Simulation summary

AlN, substitutional Os impurity at the Al site, charge -1, spin 1, about C3v symmetry, nucleus: Os with 4 N at 2.11 to 2.17 Å, part of the defect and with the most spin by HSE06 (remark: transition-metal guests' couplings missed their lab check; the orbital term is left out, and may be large; the isotropic part lacks core polarization; in a test radical the isotropic part was over 25% off the all-electron value) -> ¹⁸⁹Os hyperfine anisotropy (A∥ − A_iso)/2 -79.5 MHz
alpha-quartz SiO2, substitutional Os impurity at the Si site, charge +2, spin 1, about C2 symmetry, nucleus: Os with 4 O at 1.77 to 1.78 Å, part of the defect and with the most spin by DD-PBE0 on HSE06 geometries (remark: transition-metal guests' couplings missed their lab check; the ground state is unsure; the orbital term is left out, and may be large; the isotropic part lacks core polarization) -> ¹⁸⁹Os hyperfine anisotropy (A∥ − A_iso)/2 -11.4 MHz